Relaxed structures from a DFT study of vanadium (V, which isn't a vacancy) on Hf's site in HfSiO4 (I41/amd)

They can include metastable forms and reference structures, such as a clean host or a free molecule. Learned potentials proposed many of the starting structures, and made any amorphous part.

A periodic cell (Hf29O120Si30V, charge -2, net moment 3 μB), relaxed in HSE06:
180
Lattice="9.8718 3.2906 8.9562 3.2906 -9.8718 -8.9562 -3.2906 9.8718 -8.9562" pbc="T T T"
O -0.001 0.334 -16.557
Si 0 1.645 -15.664
O 1.228 -1.7 -15.226
O 1.212 1.645 -14.551
Hf 3.276 1.646 -14.183
O 3.292 -0.433 -13.763
O 0.005 3.736 -13.1
Si 3.293 -1.643 -12.685
Hf 0 1.645 -12.699
O 2.083 -4.942 -12.285
O 2.08 1.643 -12.256
O 4.503 1.635 -12.27
O 2.077 -1.634 -11.615
O 4.507 -1.629 -11.613
Si 3.292 -4.941 -11.188
Si 3.295 1.639 -11.189
Hf 0.004 4.939 -11.201
O -0.004 0.431 -10.779
O 6.588 0.428 -10.778
O 6.57 2.844 -10.789
O 0.004 2.86 -10.779
O 3.292 -3.688 -10.159
O 3.29 -6.107 -10.091
O 3.294 0.43 -10.11
O 3.293 2.853 -10.114
Hf 3.289 -1.663 -9.696
Si 0 1.645 -9.708
Si 6.583 1.643 -9.702
Hf 3.305 4.933 -9.704
O 1.207 -1.649 -9.291
O 5.372 -1.644 -9.285
O -1.207 4.94 -9.291
O 1.217 4.942 -9.294
O 5.342 4.935 -9.252
O 5.382 -4.922 -8.614
O 1.213 1.642 -8.632
O 5.366 1.645 -8.631
O 7.781 1.632 -8.614
O -1.199 8.216 -8.613
Hf 3.291 -5.012 -8.225
Si 6.581 -1.645 -8.207
Hf 3.295 1.638 -8.206
Si 0.006 4.943 -8.217
Si 6.603 4.935 -8.221
O 3.29 -2.868 -7.811
O 3.291 -0.441 -7.787
O 3.282 3.721 -7.791
O 3.28 6.15 -7.792
O 3.292 -6.915 -7.601
O 0.002 3.726 -7.152
O 6.594 -2.855 -7.129
O 6.569 -0.435 -7.129
O 6.589 3.726 -7.123
O 0.013 6.149 -7.133
O 6.59 6.143 -7.125
Hf 6.572 -4.94 -6.715
Si 3.292 -1.669 -6.725
Hf 0 1.645 -6.731
Hf 6.59 1.65 -6.715
Si 3.293 4.935 -6.718
Hf -0.012 8.233 -6.714
O 2.063 -4.882 -6.27
O 4.523 -4.88 -6.269
O 2.085 1.642 -6.306
O 4.505 1.645 -6.313
O 8.639 1.59 -6.269
O 2.079 8.231 -6.301
O 4.502 8.222 -6.301
O 2.079 -1.659 -5.647
O 4.503 -1.667 -5.644
O 8.659 -1.624 -5.644
O 2.08 4.935 -5.643
O 4.504 4.944 -5.644
O 8.66 4.936 -5.594
Si 3.293 -4.921 -5.224
Hf 6.581 -1.645 -5.224
Si 3.299 1.643 -5.224
Si 9.87 1.631 -5.224
Hf 0.001 4.936 -5.227
Hf 6.596 4.935 -5.226
Si 3.291 8.226 -5.225
O 0 0.431 -4.862
O 0 2.86 -4.862
O 6.594 -6.146 -4.801
O 6.608 -3.72 -4.799
O 6.554 0.43 -4.799
O 6.568 2.855 -4.801
O 0.016 7.014 -4.801
O 6.579 7.014 -4.807
O 9.842 -3.711 -4.167
O 3.321 0.42 -4.167
O 3.32 2.866 -4.166
O 3.291 -3.719 -4.128
O 9.872 0.429 -4.128
O 9.867 2.845 -4.144
O 3.286 7.014 -4.148
O 3.296 9.439 -4.148
Si 0 1.645 -3.781
Si 6.602 -4.934 -3.724
Hf 9.877 -1.651 -3.732
Hf 3.286 -1.639 -3.732
Si 6.56 1.643 -3.724
Hf 3.289 4.927 -3.735
Si 6.579 8.224 -3.729
O 5.37 -1.656 -3.316
O 1.207 -1.639 -3.329
O 7.792 -1.635 -3.316
O 1.21 4.927 -3.328
O 5.369 4.946 -3.314
O 7.792 4.938 -3.3
O 1.27 1.645 -2.8
O 5.379 -4.934 -2.658
O 7.783 1.643 -2.658
O 5.365 8.21 -2.657
O 7.795 8.215 -2.659
O 7.804 -4.938 -2.638
O 5.358 1.647 -2.638
Hf 9.917 -4.936 -2.208
Si 6.581 -1.645 -2.239
Hf 3.245 1.646 -2.209
Hf 9.867 1.642 -2.245
Si 6.576 4.942 -2.233
Hf 3.291 8.227 -2.239
O 3.288 -2.859 -1.816
O 9.86 -2.846 -1.832
O 3.302 -0.445 -1.832
O 9.874 -0.432 -1.816
O 3.302 3.737 -1.833
O 3.284 6.153 -1.822
O 6.582 -2.856 -1.162
O 6.581 -0.435 -1.162
O 6.578 3.728 -1.158
O 6.577 6.151 -1.154
O 6.58 10.27 -1.203
V 0.002 1.645 -1.055
Si 3.291 -1.644 -0.743
Si 9.871 -1.647 -0.743
Hf 6.567 1.648 -0.748
Si 3.289 4.938 -0.746
Hf 6.583 8.244 -0.74
O 11.052 -4.938 -0.365
O 2.111 1.647 -0.364
O 4.53 1.646 -0.296
O 8.655 1.639 -0.337
O 4.5 8.225 -0.329
O 8.654 -1.651 0.329
O 4.509 -1.64 0.329
O 11.071 -1.634 0.343
O 4.506 4.936 0.325
O 8.659 4.939 0.325
Hf 6.581 -1.645 0.749
Si 3.269 1.647 0.736
Si 9.866 1.638 0.739
Hf 6.581 11.593 0.731
Hf 6.577 4.943 0.751
O 6.582 9.449 1.146
O 6.592 0.431 1.165
O 6.59 2.86 1.165
O 6.581 7.022 1.169
O 3.282 0.438 1.832
O 9.859 0.432 1.823
O 3.283 2.855 1.833
O 9.87 2.855 1.804
Hf 9.884 -1.652 2.242
Si 6.579 1.646 2.238
Si 6.58 8.25 2.231
O 5.367 4.936 2.643
O 7.786 4.939 2.651
O 5.368 1.637 3.312
O 7.792 1.646 3.313
O 7.793 8.24 3.309
Hf 9.871 1.645 3.729
Si 6.573 4.938 3.732
O 9.856 -0.433 4.155
O 6.552 3.715 4.79
Hf 6.583 1.654 5.221
O 8.662 1.654 5.628
O 8.601 4.936 6.156
Si 9.871 1.65 6.724
O 9.873 2.816 7.821

A periodic cell (Hf29O120Si30V, charge -1, net moment 2 μB), relaxed in HSE06:
180
Lattice="9.8718 3.2906 8.9562 3.2906 -9.8718 -8.9562 -3.2906 9.8718 -8.9562" pbc="T T T"
O 0 0.292 -16.539
Si 0.001 1.624 -15.685
O 1.228 -1.722 -15.227
O 1.208 1.691 -14.579
Hf 3.276 1.646 -14.186
O 3.287 -0.433 -13.765
O 0.005 3.734 -13.086
Si 3.29 -1.643 -12.686
Hf 0.001 1.648 -12.701
O 2.082 -4.931 -12.283
O 2.08 1.642 -12.267
O 4.503 1.64 -12.271
O 2.076 -1.644 -11.611
O 4.502 -1.639 -11.609
Si 3.293 -4.935 -11.202
Si 3.294 1.639 -11.193
Hf 0.009 4.935 -11.198
O -0.003 0.431 -10.784
O 6.581 0.43 -10.78
O 6.576 2.848 -10.781
O 0.004 2.857 -10.778
O 3.291 -6.128 -10.118
O 3.292 -3.719 -10.129
O 3.29 0.429 -10.114
O 3.296 2.853 -10.117
V 3.291 -8.121 -9.859
Hf 3.285 -1.66 -9.697
Si 0.001 1.642 -9.707
Si 6.581 1.641 -9.699
Hf 3.319 4.933 -9.702
O 1.201 -1.647 -9.287
O 5.368 -1.649 -9.286
O -1.201 4.94 -9.292
O 1.227 4.937 -9.291
O 5.407 4.931 -9.28
O 5.373 -4.931 -8.625
O 1.212 1.639 -8.629
O 5.365 1.642 -8.626
O 7.781 1.627 -8.615
O -1.2 8.208 -8.616
Hf 3.291 -5 -8.226
Si 6.579 -1.649 -8.208
Hf 3.294 1.636 -8.208
Si 0.013 4.938 -8.217
Si 6.651 4.932 -8.226
O 3.292 -7.069 -7.837
O 3.286 -2.879 -7.796
O 3.286 -0.448 -7.792
O 3.303 3.721 -7.798
O 3.304 6.145 -7.798
O 6.582 -2.862 -7.132
O 6.569 -0.441 -7.127
O 0.005 3.723 -7.144
O 6.62 3.725 -7.133
O 0.018 6.144 -7.133
O 6.608 6.144 -7.14
Hf 6.579 -4.944 -6.718
Si 3.286 -1.668 -6.72
Hf 0 1.646 -6.723
Hf 6.592 1.644 -6.714
Si 3.304 4.933 -6.721
Hf -0.013 8.227 -6.718
O 2.08 -4.958 -6.301
O 4.505 -4.957 -6.301
O 2.081 1.643 -6.306
O 4.502 1.641 -6.302
O 8.64 1.569 -6.271
O 2.079 8.228 -6.304
O 4.502 8.227 -6.302
O 2.073 -1.655 -5.641
O 4.497 -1.657 -5.64
O 8.661 -1.639 -5.641
O 2.088 4.934 -5.647
O 4.513 4.936 -5.644
O 8.666 4.983 -5.622
Si 3.293 -4.942 -5.226
Hf 6.578 -1.645 -5.224
Si 3.291 1.644 -5.223
Si 9.869 1.625 -5.225
Hf 0.004 4.942 -5.232
Hf 6.599 4.939 -5.23
Si 3.289 8.227 -5.226
O 6.598 -6.148 -4.806
O 6.588 -3.726 -4.807
O 0 0.445 -4.82
O 6.554 0.43 -4.796
O 0.001 2.865 -4.83
O 6.575 2.857 -4.806
O 0.017 7.015 -4.804
O 6.575 7.02 -4.809
O 3.291 -3.723 -4.154
O 9.875 -3.72 -4.152
O 3.29 2.859 -4.152
O 9.868 2.853 -4.16
O 3.283 0.431 -4.148
O 9.867 0.431 -4.121
O 3.29 7.015 -4.149
O 3.293 9.439 -4.149
Si 6.598 -4.936 -3.727
Hf 3.282 -1.644 -3.73
Hf 9.874 -1.647 -3.731
Si 6.564 1.647 -3.725
Si 0.001 1.66 -3.744
Hf 3.295 4.932 -3.735
Si 6.582 8.232 -3.729
O 5.367 -1.652 -3.315
O 1.205 -1.612 -3.312
O 7.791 -1.643 -3.317
O 1.214 4.938 -3.327
O 5.371 4.944 -3.316
O 7.793 4.938 -3.311
O 5.384 -4.936 -2.653
O 7.779 1.648 -2.651
O 1.208 1.673 -2.674
O 5.369 8.231 -2.654
O 7.796 8.229 -2.655
O 7.808 -4.935 -2.646
O 5.355 1.652 -2.643
Hf 9.91 -4.939 -2.219
Si 6.579 -1.645 -2.239
Hf 3.254 1.642 -2.219
Hf 9.862 1.644 -2.242
Si 6.58 4.945 -2.237
Hf 3.29 8.227 -2.238
O 3.291 -2.86 -1.827
O 9.871 -2.852 -1.827
O 3.295 -0.442 -1.826
O 9.869 -0.432 -1.816
O 3.293 3.731 -1.828
O 3.29 6.15 -1.824
O 6.588 -2.857 -1.161
O 6.576 -0.433 -1.162
O 6.575 3.731 -1.16
O 6.582 6.157 -1.16
O 6.581 10.32 -1.184
Si 3.291 -1.65 -0.745
Si 9.871 -1.647 -0.744
Hf 6.555 1.649 -0.744
Si 3.29 4.937 -0.748
Hf 6.585 8.255 -0.746
O 11.135 -4.944 -0.361
O 2.029 1.637 -0.361
O 4.467 1.643 -0.323
O 8.646 1.645 -0.33
O 4.499 8.226 -0.331
O 4.508 -1.647 0.327
O 8.658 -1.648 0.332
O 11.079 -1.643 0.334
O 4.502 4.937 0.33
O 8.661 4.933 0.327
Hf 6.58 -1.645 0.747
Si 3.222 1.642 0.73
Si 9.86 1.642 0.746
Hf 6.58 4.944 0.745
Hf 6.58 11.559 0.739
O 6.581 9.435 1.144
O 6.572 0.436 1.161
O 6.572 2.859 1.16
O 6.582 7.016 1.165
O 3.254 0.435 1.822
O 9.864 0.431 1.825
O 3.264 2.854 1.816
O 9.866 2.855 1.823
Hf 9.877 -1.65 2.238
Si 6.572 1.647 2.239
Si 6.581 8.237 2.233
O 5.37 4.934 2.655
O 7.792 4.936 2.65
O 5.362 1.647 3.315
O 7.788 1.645 3.314
O 7.794 8.236 3.311
Hf 9.868 1.651 3.743
Si 6.583 4.937 3.733
O 9.874 -0.428 4.15
O 6.589 3.724 4.808
Hf 6.583 1.65 5.227
O 8.662 1.678 5.643
O 8.665 4.963 6.282
Si 9.87 1.707 6.743
O 9.87 2.893 7.838

A periodic cell (Hf29O120Si30V, net moment 1 μB), relaxed in HSE06:
180
Lattice="9.8718 3.2906 8.9562 3.2906 -9.8718 -8.9562 -3.2906 9.8718 -8.9562" pbc="T T T"
O -0.025 0.434 -16.76
Si -0.008 1.643 -15.68
O 1.208 -1.647 -15.256
O 1.207 1.642 -14.605
Hf 3.289 1.648 -14.181
O 3.291 -0.434 -13.767
O 0.015 3.721 -13.1
Si 3.291 -1.645 -12.688
Hf -0.003 1.636 -12.688
O 2.084 -4.934 -12.271
O 2.076 1.641 -12.277
O 4.498 1.644 -12.271
O 2.078 -1.651 -11.61
O 4.503 -1.639 -11.61
Si 3.295 -4.934 -11.197
Si 3.286 1.643 -11.197
Hf 0.023 4.931 -11.198
O -0.007 0.421 -10.777
O 6.582 0.49 -10.782
O 0.001 2.848 -10.779
O 6.58 2.935 -10.779
O 3.295 -6.145 -10.12
O 3.296 -3.723 -10.118
O 3.285 0.433 -10.117
O 3.286 2.854 -10.12
Hf 3.264 -8.228 -9.724
Hf 3.291 -1.645 -9.702
Si -0.004 1.636 -9.701
Si 6.58 1.713 -9.707
Hf 3.317 4.937 -9.724
O 5.404 4.936 -9.372
O 1.207 -1.662 -9.29
O 5.374 -1.628 -9.29
O -1.201 4.932 -9.292
O 1.224 4.934 -9.294
O 5.372 -4.93 -8.625
O 1.209 1.64 -8.625
O 5.368 1.668 -8.627
O 7.791 1.67 -8.627
O -1.212 8.227 -8.624
Si 6.581 4.936 -8.253
Hf 3.293 -4.938 -8.213
Si 6.585 -1.636 -8.211
Hf 3.288 1.648 -8.213
Si 0.012 4.933 -8.214
O 3.266 -7.02 -7.805
O 3.293 -2.857 -7.795
O 3.289 -0.433 -7.795
O 3.315 3.729 -7.804
O 3.316 6.147 -7.804
O 6.581 3.731 -7.164
O 6.582 6.141 -7.164
O 6.582 -2.851 -7.135
O 6.587 -0.427 -7.131
O 0.008 3.721 -7.135
O 0.002 6.144 -7.134
Hf 6.586 -4.933 -6.711
Si 3.291 -1.645 -6.717
Hf -0.004 1.642 -6.711
Hf 6.578 1.65 -6.723
Si 3.298 4.938 -6.724
Hf 0 8.227 -6.717
O 2.085 -4.937 -6.299
O 4.509 -4.942 -6.303
O 4.496 1.646 -6.299
O 8.657 1.638 -6.299
O 2.073 1.651 -6.303
O 2.082 8.228 -6.3
O 4.505 8.234 -6.299
O 8.665 -1.67 -5.63
O 2.079 -1.647 -5.639
O 4.502 -1.643 -5.639
O 2.084 4.939 -5.649
O 4.506 4.938 -5.641
O 8.657 4.934 -5.641
Si 3.299 -4.94 -5.223
Hf 6.584 -1.643 -5.221
Si 3.282 1.649 -5.223
Si 9.869 1.634 -5.22
Hf 0.002 4.933 -5.225
Hf 6.581 4.936 -5.236
Si 3.294 8.238 -5.22
O 6.605 -6.146 -4.807
O 6.604 -3.723 -4.807
O -0.023 0.433 -4.807
O 6.576 0.437 -4.809
O -0.024 2.856 -4.807
O 6.577 2.86 -4.818
O 0 7.015 -4.81
O 6.585 7.012 -4.818
O 9.872 -3.759 -4.062
O 3.308 -3.729 -4.144
O 3.274 0.438 -4.144
O 9.87 0.421 -4.141
O 9.868 2.846 -4.143
O 3.276 2.86 -4.144
O 3.294 7.026 -4.143
O 3.292 9.45 -4.141
Si 6.649 -4.935 -3.727
Hf 9.873 -1.672 -3.71
Hf 3.291 -1.645 -3.732
Si -0.067 1.644 -3.727
Si 6.571 1.649 -3.733
Hf 3.293 4.946 -3.732
Si 6.591 8.223 -3.733
O 1.213 -1.651 -3.317
O 5.368 -1.639 -3.317
O 7.79 -1.641 -3.314
O 1.215 4.941 -3.321
O 5.371 4.938 -3.318
O 7.792 4.934 -3.318
O 5.426 -4.936 -2.652
O 7.871 -4.934 -2.655
O 1.155 1.646 -2.652
O 7.784 1.644 -2.655
O 5.357 1.652 -2.657
O 5.379 8.228 -2.655
O 7.806 8.22 -2.657
V 9.872 -4.936 -2.239
Si 6.579 -1.641 -2.238
Hf 9.867 1.622 -2.236
Hf 3.267 1.65 -2.242
Si 6.581 4.936 -2.239
Hf 3.295 8.25 -2.236
O 3.296 -2.858 -1.824
O 9.873 -2.935 -1.823
O 9.871 -0.49 -1.826
O 3.285 -0.432 -1.824
O 3.289 3.733 -1.823
O 3.297 6.16 -1.82
O 6.58 -2.852 -1.163
O 6.577 -0.43 -1.157
O 6.579 3.725 -1.16
O 6.583 6.146 -1.16
O 6.586 10.302 -1.157
Si 9.873 -1.713 -0.751
Si 3.291 -1.645 -0.746
Hf 6.572 1.648 -0.746
Si 3.294 4.946 -0.745
Hf 6.591 8.224 -0.746
O 11.049 -4.936 -0.416
O 2.067 1.647 -0.337
O 4.491 1.649 -0.335
O 8.657 1.63 -0.334
O 4.505 8.241 -0.334
O 8.662 -1.669 0.329
O 11.085 -1.668 0.329
O 4.502 -1.645 0.332
O 4.505 4.94 0.34
O 8.658 4.932 0.34
Hf 6.584 -1.643 0.747
Si 3.279 1.648 0.742
Si 9.868 1.636 0.745
Hf 6.579 11.515 0.747
Hf 6.581 4.936 0.757
O 6.578 0.439 1.171
O 6.579 2.86 1.163
O 6.583 7.011 1.163
O 6.584 9.433 1.171
O 3.289 0.437 1.822
O 9.866 0.427 1.825
O 3.283 2.86 1.821
O 9.871 2.851 1.821
Hf 9.875 -1.65 2.233
Si 6.579 1.653 2.246
Si 6.583 8.219 2.246
O 5.376 4.937 2.686
O 7.786 4.935 2.686
O 5.37 1.671 3.326
O 7.788 1.67 3.327
O 7.792 8.201 3.326
Hf 9.869 1.643 3.735
Si 6.581 4.936 3.774
O 9.877 -0.437 4.147
O 6.581 3.759 4.894
Hf 6.58 1.672 5.246
O 8.663 1.641 5.642
O 8.582 4.935 6.301
Si 9.874 1.641 6.719
O 9.873 2.852 7.793

A periodic cell (Hf29O120Si30V, charge +1), relaxed in HSE06:
180
Lattice="9.8718 3.2906 8.9562 3.2906 -9.8718 -8.9562 -3.2906 9.8718 -8.9562" pbc="T T T"
O -0.02 0.44 -16.756
Si -0.005 1.645 -15.669
O 1.208 -1.645 -15.256
O 1.211 1.643 -14.598
Hf 3.289 1.646 -14.181
O 3.296 -0.432 -13.765
O 0.03 3.724 -13.094
Si 3.291 -1.645 -12.687
Hf 0.001 1.634 -12.683
O 2.069 -4.951 -12.267
O 2.085 1.642 -12.276
O 4.512 1.66 -12.267
O 2.077 -1.656 -11.609
O 4.504 -1.634 -11.609
Si 3.287 -4.939 -11.196
Si 3.295 1.648 -11.196
Hf 0.028 4.931 -11.202
O -0.004 0.414 -10.776
O 6.582 0.555 -10.796
O 0.009 2.846 -10.781
O 6.58 3.036 -10.765
O 3.276 -6.156 -10.123
O 3.293 -3.729 -10.116
O 3.288 0.438 -10.116
O 3.305 2.865 -10.123
Hf 3.285 -8.226 -9.689
Hf 3.291 -1.645 -9.705
Si 0 1.633 -9.703
Si 6.58 1.758 -9.704
Hf 3.296 4.935 -9.689
O 5.409 4.936 -9.371
O 1.205 -1.676 -9.296
O 5.376 -1.614 -9.296
O -1.199 4.931 -9.297
O 1.221 4.932 -9.293
O 5.369 -4.932 -8.627
O 1.212 1.641 -8.627
O 5.366 1.701 -8.634
O 7.792 1.704 -8.635
O -1.213 8.232 -8.626
Hf 3.296 -4.934 -8.211
Si 6.584 -1.628 -8.212
Hf 3.286 1.643 -8.211
Si 0.005 4.932 -8.212
Si 6.581 4.936 -8.24
O 3.273 -7.02 -7.799
O 3.295 -2.857 -7.796
O 3.287 -0.434 -7.796
O 3.308 3.73 -7.799
O 3.311 6.141 -7.8
O 6.58 3.732 -7.157
O 6.583 6.14 -7.157
O 6.58 -2.845 -7.137
O 6.586 -0.417 -7.135
O 0.006 3.72 -7.132
O -0.001 6.144 -7.134
Hf 6.589 -4.93 -6.718
Si 3.291 -1.645 -6.717
Hf -0.008 1.64 -6.718
Hf 6.576 1.653 -6.716
Si 3.295 4.936 -6.713
Hf 0 8.227 -6.717
O 2.091 -4.935 -6.297
O 4.518 -4.94 -6.299
O 2.063 1.65 -6.299
O 4.49 1.644 -6.297
O 8.656 1.639 -6.302
O 2.083 8.226 -6.3
O 4.506 8.233 -6.302
O 8.666 -1.663 -5.635
O 2.079 -1.649 -5.638
O 4.502 -1.641 -5.638
O 2.08 4.938 -5.642
O 4.504 4.936 -5.635
O 8.659 4.936 -5.635
Si 3.308 -4.939 -5.222
Hf 6.579 -1.64 -5.223
Si 3.273 1.648 -5.222
Si 9.868 1.64 -5.222
Hf 0.001 4.936 -5.224
Hf 6.581 4.936 -5.225
Si 3.295 8.232 -5.222
O 6.64 -6.147 -4.799
O 6.637 -3.721 -4.8
O -0.056 0.431 -4.8
O 6.577 0.434 -4.808
O -0.059 2.857 -4.799
O 6.575 2.856 -4.815
O -0.005 7.014 -4.808
O 6.587 7.015 -4.815
O 9.872 -3.764 -4.063
O 3.322 -3.731 -4.138
O 3.26 0.44 -4.138
O 9.868 0.424 -4.141
O 9.867 2.845 -4.137
O 3.261 2.857 -4.138
O 3.295 7.027 -4.137
O 3.295 9.447 -4.141
Si 6.693 -4.934 -3.73
Hf 9.871 -1.651 -3.745
Hf 3.291 -1.645 -3.729
Si -0.112 1.644 -3.73
Si 6.568 1.646 -3.731
Hf 3.289 4.947 -3.727
Si 6.594 8.226 -3.731
O 7.801 -1.659 -3.311
O 1.207 -1.648 -3.318
O 5.374 -1.643 -3.318
O 1.205 4.939 -3.32
O 5.37 4.937 -3.317
O 7.793 4.935 -3.317
O 7.972 -4.934 -2.669
O 5.35 1.649 -2.658
O 7.782 1.636 -2.653
O 5.381 8.236 -2.653
O 7.812 8.223 -2.658
O 5.491 -4.936 -2.638
O 1.09 1.646 -2.638
V 9.872 -4.936 -2.239
Si 6.584 -1.649 -2.238
Hf 9.867 1.617 -2.232
Hf 3.262 1.651 -2.246
Si 6.581 4.936 -2.239
Hf 3.296 8.255 -2.232
O 9.873 -3.036 -1.809
O 3.301 -2.859 -1.825
O 9.871 -0.555 -1.84
O 3.28 -0.431 -1.825
O 3.281 3.735 -1.825
O 3.294 6.167 -1.82
O 6.596 -2.867 -1.167
O 6.578 -0.44 -1.158
O 6.58 3.724 -1.161
O 6.582 6.148 -1.161
O 6.584 10.312 -1.158
Hf 6.57 1.644 -0.751
Hf 6.592 8.228 -0.751
Si 9.873 -1.758 -0.747
Si 3.291 -1.645 -0.747
Si 3.291 4.949 -0.747
O 11.044 -4.936 -0.415
O 2.07 1.649 -0.337
O 8.66 1.616 -0.34
O 4.49 1.65 -0.341
O 4.502 8.256 -0.34
O 4.503 -1.65 0.331
O 8.661 -1.704 0.321
O 11.087 -1.701 0.323
O 4.502 4.942 0.337
O 8.661 4.93 0.337
Hf 6.582 -1.644 0.747
Si 3.285 1.65 0.744
Si 9.869 1.628 0.744
Hf 6.581 4.936 0.747
Hf 6.581 11.516 0.747
O 6.579 0.434 1.164
O 6.581 2.859 1.157
O 6.581 7.013 1.157
O 6.583 9.437 1.164
O 3.291 0.438 1.822
O 9.867 0.417 1.821
O 9.873 2.845 1.819
O 3.284 2.861 1.824
Hf 9.877 -1.653 2.24
Si 6.581 1.65 2.235
Si 6.581 8.222 2.235
O 5.378 4.937 2.679
O 7.785 4.934 2.679
O 5.376 1.665 3.322
O 7.787 1.663 3.321
O 7.786 8.206 3.322
Hf 9.874 1.64 3.733
Si 6.581 4.936 3.762
O 9.876 -0.433 4.149
O 6.581 3.764 4.893
Hf 6.582 1.651 5.211
O 8.652 1.659 5.645
O 8.481 4.934 6.287
Si 9.869 1.649 6.718
O 9.857 2.867 7.789

A periodic cell (Hf29O120Si30V, net moment 1 μB), relaxed in HSE06:
180
Lattice="9.8718 3.2906 8.9562 3.2906 -9.8718 -8.9562 -3.2906 9.8718 -8.9562" pbc="T T T"
O -0.025 0.435 -16.761
Si -0.008 1.643 -15.681
O 1.208 -1.647 -15.257
O 1.207 1.642 -14.606
Hf 3.289 1.648 -14.182
O 3.291 -0.434 -13.767
O 0.015 3.721 -13.101
Si 3.291 -1.645 -12.689
Hf -0.003 1.636 -12.689
O 2.084 -4.934 -12.272
O 2.076 1.641 -12.277
O 4.498 1.644 -12.272
O 2.078 -1.651 -11.611
O 4.503 -1.639 -11.611
Si 3.295 -4.934 -11.197
Si 3.286 1.643 -11.197
Hf 0.023 4.931 -11.198
O -0.007 0.421 -10.777
O 6.582 0.49 -10.783
O 0.001 2.848 -10.78
O 6.58 2.935 -10.78
O 3.295 -6.145 -10.121
O 3.297 -3.723 -10.118
O 3.285 0.433 -10.118
O 3.286 2.854 -10.121
Hf 3.264 -8.228 -9.725
Hf 3.291 -1.645 -9.703
Si -0.004 1.636 -9.701
Si 6.58 1.713 -9.708
Hf 3.317 4.938 -9.725
O 5.404 4.936 -9.373
O 1.207 -1.662 -9.291
O 5.374 -1.628 -9.291
O -1.201 4.932 -9.292
O 1.224 4.934 -9.294
O 5.373 -4.93 -8.626
O 1.209 1.64 -8.625
O 5.368 1.668 -8.628
O 7.791 1.67 -8.628
O -1.211 8.227 -8.624
Si 6.581 4.936 -8.253
Hf 3.293 -4.938 -8.214
Si 6.585 -1.636 -8.212
Hf 3.288 1.648 -8.214
Si 0.012 4.933 -8.215
O 3.266 -7.02 -7.805
O 3.293 -2.857 -7.795
O 3.289 -0.433 -7.795
O 3.315 3.729 -7.805
O 3.316 6.147 -7.805
O 6.581 3.731 -7.164
O 6.582 6.141 -7.164
O 6.582 -2.851 -7.136
O 6.587 -0.427 -7.132
O 0.008 3.722 -7.135
O 0.002 6.145 -7.135
Hf 6.586 -4.933 -6.712
Si 3.291 -1.645 -6.718
Hf -0.004 1.642 -6.712
Hf 6.578 1.65 -6.724
Si 3.298 4.938 -6.724
Hf 0 8.227 -6.718
O 2.085 -4.936 -6.299
O 4.508 -4.942 -6.304
O 4.497 1.646 -6.3
O 8.657 1.638 -6.3
O 2.073 1.652 -6.304
O 2.082 8.228 -6.301
O 4.505 8.234 -6.3
O 8.665 -1.669 -5.63
O 2.079 -1.647 -5.64
O 4.502 -1.643 -5.64
O 2.084 4.939 -5.65
O 4.506 4.939 -5.642
O 8.657 4.934 -5.642
Si 3.3 -4.94 -5.224
Hf 6.584 -1.643 -5.222
Si 3.282 1.649 -5.224
Si 9.869 1.634 -5.221
Hf 0.002 4.934 -5.226
Hf 6.581 4.936 -5.236
Si 3.294 8.238 -5.221
O 6.605 -6.146 -4.808
O 6.604 -3.723 -4.808
O -0.023 0.433 -4.808
O 6.576 0.437 -4.81
O -0.024 2.856 -4.808
O 6.577 2.86 -4.818
O 0 7.015 -4.811
O 6.585 7.013 -4.818
O 9.872 -3.759 -4.063
O 3.308 -3.729 -4.144
O 3.274 0.439 -4.144
O 9.87 0.422 -4.141
O 9.868 2.846 -4.143
O 3.276 2.86 -4.145
O 3.295 7.026 -4.143
O 3.292 9.451 -4.141
Si 6.649 -4.935 -3.728
Hf 9.873 -1.672 -3.711
Hf 3.291 -1.645 -3.732
Si -0.067 1.645 -3.728
Si 6.571 1.649 -3.734
Hf 3.293 4.946 -3.732
Si 6.591 8.223 -3.734
O 1.213 -1.651 -3.317
O 5.368 -1.639 -3.317
O 7.79 -1.64 -3.315
O 1.215 4.941 -3.321
O 5.371 4.938 -3.319
O 7.792 4.934 -3.319
O 5.426 -4.936 -2.653
O 7.871 -4.934 -2.655
O 1.155 1.646 -2.653
O 7.784 1.644 -2.655
O 5.357 1.652 -2.658
O 5.379 8.228 -2.655
O 7.806 8.22 -2.658
V 9.872 -4.936 -2.24
Si 6.579 -1.64 -2.238
Hf 9.867 1.622 -2.237
Hf 3.267 1.65 -2.242
Si 6.581 4.936 -2.24
Hf 3.295 8.25 -2.237
O 3.296 -2.858 -1.825
O 9.873 -2.935 -1.824
O 9.871 -0.49 -1.826
O 3.285 -0.432 -1.825
O 3.289 3.734 -1.824
O 3.298 6.161 -1.821
O 6.58 -2.852 -1.164
O 6.577 -0.43 -1.158
O 6.579 3.726 -1.16
O 6.583 6.147 -1.16
O 6.586 10.302 -1.158
Si 9.873 -1.712 -0.752
Si 3.291 -1.645 -0.747
Hf 6.571 1.648 -0.747
Si 3.294 4.946 -0.745
Hf 6.591 8.224 -0.747
O 11.048 -4.936 -0.417
O 2.067 1.647 -0.338
O 4.491 1.649 -0.336
O 8.657 1.631 -0.335
O 4.506 8.242 -0.335
O 8.662 -1.669 0.328
O 11.085 -1.668 0.328
O 4.502 -1.646 0.332
O 4.505 4.94 0.339
O 8.658 4.932 0.339
Hf 6.584 -1.643 0.747
Si 3.279 1.648 0.741
Si 9.868 1.637 0.745
Hf 6.579 11.516 0.747
Hf 6.581 4.936 0.757
O 6.578 0.439 1.17
O 6.579 2.861 1.162
O 6.584 7.012 1.162
O 6.585 9.434 1.17
O 3.289 0.437 1.821
O 9.866 0.428 1.824
O 3.283 2.86 1.821
O 9.871 2.851 1.82
Hf 9.875 -1.649 2.232
Si 6.579 1.653 2.245
Si 6.583 8.219 2.245
O 5.376 4.937 2.685
O 7.786 4.936 2.685
O 5.37 1.671 3.326
O 7.788 1.67 3.326
O 7.792 8.201 3.326
Hf 9.869 1.643 3.734
Si 6.581 4.936 3.774
O 9.877 -0.436 4.146
O 6.581 3.76 4.893
Hf 6.58 1.672 5.245
O 8.663 1.641 5.642
O 8.582 4.935 6.301
Si 9.874 1.641 6.718
O 9.873 2.853 7.792
